DFT results

With r2SCAN+U, we obtain for Ba7LaCu4(CO4)(AsO4)7 (space group Pm) a bulk modulus K of 58 GPa.
With r²SCAN, we obtain for LaPaAl8C8 (space group P-1) a mass density of 5.08 g cm⁻³, an energy above the convex hull of competing phases of 25 meV per atom and a crystal binding energy relative to isolated atoms of 5.84 eV per atom.
With r²SCAN, we obtain for Sr3Mg4ON4 (space group P2/m) an atomic volume of 14.8 Å^3/atom.
Calculations on Bi2Ti5Sn17O48 (bismuth titanium tin oxide) (space group C2) with r2SCANh yield a mass density of 6.69 g cm⁻³.
With r²SCAN, we obtain for Hf3RhB4 (hafnium rhodium boride) (space group Pmmm) (element: Rh) a surface energy of the most stable facet and termination of 2.43 J m⁻², a WF of the most easily formed facet in its most stable termination of 3.53 eV and a rhodium share of the lowest-energy facet viewed down the surface normal of 0.00 %.
With r²SCAN, we obtain for the Hf-Ni-Cu compound HfNiCu2 (space group Pmmn) a formation energy from the elements of -0.26 eV per atom.
Calculations on montroydite (HgO) (space group Pnma) with r2SCAN+rVV10 yield a G of 16 GPa and a modulus of elasticity of 43 GPa.
With DD-r2SCANH with spin-orbit coupling, we obtain for BaAg2SiS4 (space group I-42m) a smallest vertical gap relative to the band gap Eg, both from DD-r2SCANH of 0.52 eV.
With r²SCAN, we obtain for the (102) face of Nb-Co-Ga compound Nb4CoGa (space group P4/mcc) (without spin polarization) a surface energy σ of 2.56 J m⁻².
With r2SCAN+U+rVV10, we obtain for VF4 (vanadium fluoride) (space group P21/c) a computed minimum direct band gap of 2.15 eV.
With r²SCAN, we obtain for BaNb2O6 (barium niobium oxide) (space group P-1) a self-trapping energy EST for electrons of 0.70 eV, a depth of the electron polaron state below the conduction band minimum of 1.83 eV and an E_CBM − E_level for an electron self-trapped on niobium of 1.83 eV.
Calculations on the (0001) face of Ag13Ta12N11 (silver tantalum nitride) (space group P-6m2) (slab: large) with learned potential, on a structure that it relaxed and DFT didn't yield an E_ads(O) from an ML potential on its own relaxed geometry without DFT relaxation of 2.47 eV, an E_ads(S) from an ML potential on its own relaxed geometry without DFT relaxation of -0.27 eV and an E_ads(Cl) from an ML potential on its own relaxed geometry without DFT relaxation of -0.83 eV.
With HSE, we obtain for Tl8Ru8O27 (thallium ruthenium oxide) (space group P-4m2) a computed band gap of 0.17 eV.
Calculations on Tl2U2O7 (space group Imma) with r²SCAN yield a net magnetic moment μ of 0.00 Bohr magnetons per atom.
Calculations on Sr6Mn2TiGe3O18 (space group P3m1) with HSE yield a computed band gap of 2.25 eV.
With r²SCAN, we obtain for the (001) face of V-Ni-Pt-Au compound VNi4Pt6Au3 (space group P4/mmm) (slab: large) an Ead of O using r²SCAN of 2.68 eV, an OOH adsorption energy using the regularized-restored SCAN (r²SCAN) functional of 4.23 eV and a difference in adsorption energy (O minus OOH) at the r2SCAN level of -1.55 eV.
Calculations on SnTe2 (tin telluride) (space group P-3m1) with r²SCAN yield a G of 11 GPa and a modulus of elasticity of 27 GPa.
Calculations on La2MgSiO6 (space group R-3) with r²SCAN yield a mass density of 6.40 g cm⁻³, an energy above the convex hull of competing phases of 38 meV per atom and a crystal binding energy relative to isolated atoms of 6.57 eV per atom.
Calculations on the (100) face of WO2(SO4) (space group P21/c) with HSE06, as a correction to r2SCAN+rVV10 yield an ionization energy (HSE06) of 10.51 eV and a hybrid-functional (HSE06) electron affinity at the most stable facet of 6.68 eV.
With r2SCAN+rVV10, we obtain for Rb6Sn2O3Br4 (space group P-3m1) a G of 15 GPa and a modulus of elasticity of 37 GPa.
Calculations on Mo8AlSi15 (molybdenum aluminum silicide) (space group P4mm) with r²SCAN yield a bulk modulus K of 216 GPa.
With HSE, we obtain for La3Sc2Si3O9N3 (space group R-3c) a formation energy from the elements of -2.83 eV per atom.
Calculations on Mg3In2Sn3As8 (magnesium indium tin arsenide) (space group P-42m) with r2SCAN+rVV10 yield a computed band gap of 0.54 eV.
With r²SCAN, we obtain for a Ba2La7As3Se6(001) slab (space group I4/mmm) a surface energy σ of 0.30 J m⁻².